At the r2SCAN+rVV10 with HSE06 band edges level, GaSe(0001) [P63/mmc]/tetragonal MgF2(110) shows a valence offset (film less substrate) of 5.84 eV and a conduction offset (film less substrate) of -1.99 eV.
According to r2SCAN+rVV10, rhombohedral BaTiO3(11-20) on a hexagonal CuScO2(11-22) substrate has a work of separation of 1.76 J/m² and a shortest distance across of 1.88 Å.
At the r2SCAN with HSE06 band edges level, Ru3Fe on amorphous SiO2 (remark: a learned potential made the glass; doubtful) shows a hole barrier of 4.706 eV.
At the r2SCAN+rVV10 level, cubic Ta3Al2C(110) on a cubic CdS(110) substrate (remark: this method failed a lab check: work of separation) shows a work of separation of 1.81 J/m².
According to r2SCAN+rVV10, the 2D heterostructure ZrNCl/MoxW1−xTe2 (x = 0.25) (remark: unreliable, as it has next to no gap) has a binding energy of 14.11 meV/Å², a spacing of 3.591 Å and an interface dipole of -0.102 eV.
At the r2SCAN+rVV10 with HSE06 band edges level, cubic ScPt(111) on cubic RuS2(100) (remark: this method failed a lab check: a barrier's change between two metals on one substrate) shows an electron barrier of 0.29 eV and a hole barrier of 1.46 eV.
At the r2SCAN+rVV10 level, CrB-type NiB(111) on a trigonal Pr2O2S(01-11) substrate shows a shortest distance across of 1.43 Å and an interface dipole of 1.94 eV.
According to r²SCAN, IrGa on 3C-SiC(110) has an interface energy of 1.70 J/m².